When the silicon (111) surface strained by −1.5% with hydrogen on two-thirds of its sites and iodine on the rest is calculated with VASP (PBE), the grafting reaction energy is -0.248 eV per site, the ionization potential (IP) is 4.85 eV and the electron affinity is 4.41 eV.

We ran VASP (PBE) on ⅓ Cl + ⅓ F + ⅓ H on diamond (111) at −1.75% strain and found that its grafting reaction energy is 0.997 eV per site, its ionization potential (IP) is 6.01 eV and its electron affinity is 1.86 eV.

When ⅔ CN + ⅓ I on the Si face of 3C-SiC(111) at −2% strain is calculated with GGA-PBEsol, the grafting reaction energy is 0.460 eV per site.